Computed values

MgO₄Sn₃ (space group Pmm2, orthorhombic), neutral Mg-on-Sn antisite (site 2 of 2), 32-atom simulation cell, with respect to the elemental phases
functional: PBEsol+D3(BJ)
remark: doubtful: it includes the strain energy of another functional's geometry
defect formation energy: -1.73 eV

SSeV (space group P3m1, trigonal), free-standing 2D crystal, number of layers: 1
functional: PBE+D3(BJ)
remark: doubtful
formation enthalpy: -0.72 eV/atom

C₆LiNa₅ (space group Imm2, orthorhombic)
functional: PBEsol
remark: doubtful
hole effective mass (harmonic mean over directions): 2.221 m_0

S₅Se₃SnTaW₂ (space group P3m1, trigonal), neutral Se vacancy defect (next to 3 Ta), 48-atom simulation cell, with respect to the elemental phases
functional: PBE+D3(BJ)
defect formation energy: 2.52 eV

Ti5C2N3 (space group Immm), (010) surface, 6.4 Å film
functional: PBE
DOS near EF (about ±0.2 eV): 0.340 states/eV per atom

GeN₄SiSn (space group Pm, monoclinic)
functional: vdW-DF-cx
calculated largest energy gap near the Fermi level: 1.532 eV
calculated electronic gap between occupied and empty levels: 1.532 eV

Mg₃O₅Zn₂ (space group C2/m, monoclinic)
functional: PBE
unit-cell parameter a: 10.04 Å
unit cell dimension b: 3.035 Å
c-axis lattice parameter: 7.421 Å
calculated density: 4.792 g/cm³
average nearest-neighbour interatomic distance: 2.127 Å
β (conventional cell): 119.6 deg

orthorhombic tungsten diphosphide, (010) face, t_film = 22.3 Å
functional: r²SCAN
remark: doubtful: it includes the strain energy of another functional's geometry
γ_surf: 1.54 J m⁻²